Simulation summary

Calculations on the band of the skeletal bend at C bonded to three C, Pt and Ru (mixed with the C-C stretch of CH2 bonded to C and Ru; rock of CH2 bonded to C and Ru; the highest in wavenumber of 4 such; one mode per cell) at the reacting site after the step Pt(MeCp)Me3 → C9H15Pt* + H* (Pt(MeCp)Me3 dissociates at a C-H bond of the ring's methyl) on Ru(0001), with a quarter layer of O in hcp hollows (2×2) (1.0 nm² cell) with r2SCAN+rVV10 (remark: such values missed their lab check in r2SCAN+rVV10; the product may have lower forms) yield a harmonic vibrational frequency of 655 cm⁻¹ and a harmonic wavenumber after deuteration (H → D) of 602 cm⁻¹. Calculations on an ordered monolayer of the carboxylic acid C7HF5O2 (R-COOH → RCOO* + H*, R = pentafluorophenyl, H* on a surface anion) on adsorbate-free anatase TiO$_2$(101) (2.58 molecules per nm², 1 per cell) with BEEF-vdW on rev-vdW-DF2 geometries (remark: not checked against measurements) yield an energy change per molecule on reaction of the gas with the uncoated surface (negative if energy is released) of -1.32 eV. Calculations on ZrHCpCl2 adsorbed on Al-terminated D023-ZrAl3(110) with optB88-vdW//rev-vdW-DF2 (remark: the same calculation in rev-vdW-DF2 missed its lab check) yield an E$_f$ (vs. Zr(s), CH$_4$(g), HCl(g), H$_2$(g)) of -0.59 eV. Calculations on the S$_{O}$–Y$_{Hf}$ pair in monoclinic HfO$_2$ (charge 0, spin 1/2, on the O site with 3 Hf at a mean 2.08 Å, about C1 symmetry, nucleus: O with 3 Hf at 2.08 to 2.15 Å, 2.56 Å from the atom with the most spin) with r2SCAN on HSE06 geometries (remark: this charge is never the stable one) yield an e²qQ/h for ¹⁷O of -1.23 MHz and an integrated spin magnetization in the atom's Voronoi volume of 0.037 electrons. With r2SCAN + Landauer transport, we obtain for O solute at the Al Σ5(210)[001] STGB (fcc) (interstitial, 2.8 solute atoms per nm²) (remark: this method missed its lab check on pure metals' clean boundaries; may not be converged) an added area-specific resistance vs. the undoped boundary of 0.149 fΩ m², an area-normalized resistance of 0.585 fΩ m², a mean probability of electron backscattering at the interface of 45.3 % and a ballistic Landauer conductance per unit area of 0.7732 ×10¹⁵ S/m². Calculations on an O atom (bonded to 3 Ga; 2.01 Å from the defect) at interstitial H (charge +1; as a hydroxyl; nearest metals Ga at 2.3 Å, Ga at 2.6 Å, In at 2.7 Å, Zn at 3.0 Å and Ga at 3.2 Å) in amorphous multicomponent oxide with In, Ga and Zn cations in a mole ratio of 1:4:1 with r²SCAN (remark: such values missed their lab check; a learned potential made the glass) yield a ¹⁷O quadrupolar coupling constant C_Q of 4.74 MHz and a quadrupolar asymmetry parameter η$_Q$ of 0.33. Calculations on an O atom (bonded to 2 In and 1 Zn; 3.59 Å from the defect) at an O vacancy with one H 2.2 Å away (charge -1; as H on metal; the missing O was bonded to 1 In, 1 Ga and 2 Zn; the metals nearest to the vacant site are Ga at 1.7 Å, Zn at 1.8 Å, Zn at 2.3 Å, In at 2.4 Å and Zn at 2.9 Å) in amorphous InGaZnO4 (cooled at 3 K/ps) with LAK on r2SCAN geometries (remark: such values missed their lab check; a learned potential made the glass; metals trap two of the electrons, and in HSE06 such forms are almost never as stable as charge +1) yield a ¹⁷O quadrupolar coupling constant C_Q of 3.55 MHz. Calculations on the decomposition of *HCOOH to *HCO and *OH on N(CH$_3$)$_2$-modified Mo(321) (N(CH$_3$)$_2$ coverage 3.6 nm⁻²) (1.11 nm² cell) with RPBE//rev-vdW-DF2 (remark: any barrier to entering the layer is left out; only an estimate, as no saddle converged) yield a saddle-point energy with respect to the gaseous reactant of 0.02 eV. With r2SCAN on HSE06 geometries, we obtain for the F$_{O}$–Mg$_{Ga}$ pair in β-Ga$_2$O$_3$ [C2/m] (charge +1, spin 1/2, on the O site with 3 Ga at a mean 1.91 Å and the Ga site with 6 O at a mean 2.00 Å, about C1 symmetry, nucleus: Ga with 4 O at 1.80 to 1.92 Å, 1.92 Å from the atom with the most spin) (remark: the isotropic part lacks core polarization; in a test radical the isotropic part was over 25% off the all-electron value) an isotropic hyperfine parameter a(⁶⁹Ga) of -76.7 MHz and a Ga-69 dipolar hyperfine constant A$_{dip}$ (A∥ = A$_{iso}$ + 2A_dip) of 2.00 MHz. With LAK on r2SCAN geometries, we obtain for an O atom (bonded to 2 Ga and 1 Zn; 2.89 Å from the defect) at an O vacancy (charge 0; the missing O was bonded to 2 Ga and 1 Zn; nearest metals Ga at 1.5 Å, Ga at 1.7 Å, Ga at 3.5 Å, Ga at 3.6 Å and Zn at 3.6 Å) in amorphous Ga-Zn oxide (Ga:Zn = 1:1) (remark: such values missed their lab check; a learned potential made the glass; includes a lasting rearrangement of the glass) a ¹⁷O quadrupolar coupling constant C_Q of 4.51 MHz. Calculations on diffusion of the interstitial H along the Σ5 (310)[001] symmetric tilt grain boundary in fluorite NiSi2 with r²SCAN (remark: not checked against measurements) yield a migration energy along [001] of 0.74 eV, a migration energy along [1$\bar{3}$0] of 0.71 eV, an excess migration barrier over bulk for the easiest direction of 0.44 eV and a migration barrier in the easiest direction minus the bulk's, plus the segregation energy of -0.82 eV. With HSE06-D3//r2SCAN+rVV10, we obtain for O$_2$ adsorbed on GaN(0001) with 3/4 ML F (three F per four top Ga atoms) (coverage 0.95 per nm², intact) (remark: not checked against measurements; the slab has an unscreened polarization field) an adsorption energy, defined as E(adsorbate/surface) − E(surface) − E(free adsorbate) of 0.00 eV. With r2SCAN+rVV10//rev-vdW-DF2, we obtain for the reaction Ta(CH3)2(NH2)Cl2* → Ta(CH3)(NH2)Cl2* + CH3* on N-terminated ε-TaN(10-11) (remark: this method puts whole depositions too far uphill; a bond is so stretched that an adsorbate may be little more than its pieces) a reaction energy for separately adsorbed reactants and products of -0.81 eV. With r²SCAN, we obtain for the point defect As$_{Al}$ in wurtzite AlN (charge -1, 1 unpaired electron) an on-site force constant of As along the softest direction of 9.6 eV/Å², an intermediate principal value of the onsite force-constant tensor Φ$_{ii}$ of the arsenic atom of 13.9 eV/Å² and an on-site force constant of As along the stiffest direction of 15.2 eV/Å². With r²SCAN, we obtain for Ag migration by the interstitial mechanism in CaF2 [Fm-3m] (path: the lowest for long-range travel, charge 0) (remark: not checked against measurements) a migration energy ΔE$_m$ of 0.96 eV and a migration volume (positive if pressure raises the barrier) of -0.1 Å3. Calculations on a BaTiO$_3$(001) thin-film capacitor (polar tetragonal P4mm phase) with Ir-terminated IrAl(001) electrodes at zero bias (short circuit) (17 cation planes thick, ending in TiO2, CsCl-type IrAl strained to fit the film, abrupt single-domain model) with self-consistent HSE06 on r2SCAN+rVV10 geometries (remark: not checked against measurements; the electrode is strained by up to 6.2%; carriers spilled into the film in r2SCAN+rVV10, so barriers and fields reflect a pinned band edge, not the interface; a hybrid is unreliable in the metal) yield an out-of-plane internal field E$_{int}$ in the film (positive if parallel to the polarization) of -2.8 MV/cm.